PBEsol on HSE06 geometries run on zinc-blende GaP [F-43m], Zn on Ga's site next to Zn on Ga's site, charge -1, spin 1/2, about C2v symmetry, nucleus: Ga with 4 P at 2.36 to 2.38 Å, 5.91 Å from the atom with the most spin, mean of 2 alike (remark: probably depends on the cell's size; rough, as it's sensitive to the k-mesh; the isotropic part lacks core polarization) finished: ⁶⁹Ga isotropic hyperfine coupling = -3.31 MHz, dipolar hyperfine coupling T(⁶⁹Ga) (A∥ = A_iso + 2T) = 3.35 MHz
DFT-HSE06 run on wurtzite gallium nitride [P63mc], Mn-Mg pair (Mn_Ga–Mg_Ga), charge 0, spin 3/2, about Cs symmetry, nucleus: Ga with 4 N at 1.94 to 1.98 Å, 3.17 Å from the atom with the most spin, mean of 2 alike (remark: the isotropic part lacks core polarization) finished: ⁶⁹Ga isotropic hyperfine coupling = 13.0 MHz, dipolar hyperfine coupling T(⁶⁹Ga) (A∥ = A_iso + 2T) = 0.70 MHz